First-principles data

We ran r2SCAN+D3(BJ)-ATM on Na2Ag2Cl3Br [P4/mmm] and found that its electron band mass is 0.31 m₀.

We ran DFT (r2SCAN) on strontium pyrotantalate (Sr₂Ta₂O₇) [C2/m, #12] (remark: doubtful) and found that its electron band mass is 2.10 m₀.

When GaBr₂I [P6₃/mmc, #194] is calculated with hybrid DFT (HSE06) (remark: doubtful: it relaxed to a cell whose proportions differ from the given one's by over 8%), the electron band mass is 0.64 m₀.

We ran DFT (r2SCAN) on CsK₃Au₂Bi₂ [Pm, #6] and found that its electron band mass is 0.29 m₀.

When MgCd₄SeTe₄ [R3m, #160] is calculated with PBEsol+D3(BJ), the electron band mass is 0.07 m₀.

When CsMgCuSe2 [Cmme] is calculated with DFT (PBEsol), the electron band mass is 0.37 m₀.

When KIrTe₂ [P3̄m1, #164] is calculated with DFT (r2SCAN), the electron band mass is 0.30 m₀.

When LiZrRhSn [F-43m] is calculated with revTPSS, the electron band mass is 2.57 m₀.

When HHgCl3 [P-1] is calculated with r2SCAN+D4, the electron band mass is 0.60 m₀.

When Zn₂Cd₂Se₂TeS [P1, #1] is calculated with DFT (r2SCAN), the electron band mass is 0.12 m₀.

When NaPdO6Br [P312] is calculated with DFT (r2SCAN), the electron band mass is 1.98 m₀.

When Cd3In3P3SeS2 [Cm] is calculated with DFT (r2SCAN), the electron band mass is 0.09 m₀.

When Sc4AlN5 [I4/m] is calculated with DFT (PBEsol) (remark: doubtful: the gap is so narrow that the bands may be inverted), the electron band mass is 0.25 m₀.

We ran HSE06+D3(BJ) on Ga₂Se₂S₃ [C2/m, #12] and found that its electron band mass is 0.24 m₀.

We ran DFT (PBEsol) on Rb₄HgP₂ [R3̄m, #166] and found that its electron band mass is 0.28 m₀.

When Ca₂Zn₃O₅ [R3̄m, #166] is calculated with DFT (r2SCAN), the electron band mass is 0.32 m₀.

When NaAg₃HfSe₄ [P4̄3m, #215] is calculated with SCAN, the electron band mass is 0.27 m₀.

When AcCuF₆ [C2/m, #12] is calculated with DFT (PBEsol) (remark: doubtful), the electron band mass is 2.17 m₀.

We ran DFT (r2SCAN) on Cs₃AgMoWO₈ [P3m1, #156] (remark: doubtful) and found that its electron band mass is 4.36 m₀.

We ran DFT (r2SCAN) on ordered In₀.₂Ga₀.₈As [I4̄m2, #119] and found that its electron band mass is 0.04 m₀.

We ran EV93 on In₂Al₃As₃Sb₂ [Imm2, #44] and found that its electron band mass is 0.09 m₀.

When Zn₂Cd₂SeS₂Te [Cm, #8] is calculated with DFT (PBEsol), the electron band mass is 0.10 m₀.

We ran DFT-LDA on ScAlSb2S6 [R3m] and found that its electron band mass is 0.60 m₀.

When CaAl2Te4 [I422] is calculated with hybrid DFT (HSE06), the electron band mass is 0.28 m₀.

When RbY₂CsS₄ [P6̄m2, #187] is calculated with DFT (r2SCAN), the electron band mass is 0.55 m₀.

When Au₂AlBSe₄ [I4̄, #82] is calculated with DFT (PBEsol) (remark: doubtful: the gap is so narrow that the bands may be inverted), the electron band mass is 0.05 m₀.

We ran DFT (PBEsol) on LiTaRuPb [F-43m] and found that its electron band mass is 0.48 m₀.

We ran DFT (r2SCAN) on Sr₂WO₅ [C2/c, #15] and found that its electron band mass is 0.92 m₀.

We ran hybrid DFT (HSE06) on Zn₃STe₂ [P6₃mc, #186] and found that its electron band mass is 0.18 m₀.

We ran DFT (r2SCAN) on Cu₂InGaO₄ [Pmma, #51] and found that its electron band mass is 0.48 m₀.

When ordered GaP₀.₄Sb₀.₆ [Imm2, #44] is calculated with DFT (r2SCAN), the electron band mass is 0.07 m₀.

We ran DFT (PBEsol) on HfSn2C3 [P3m1] and found that its electron band mass is 0.58 m₀.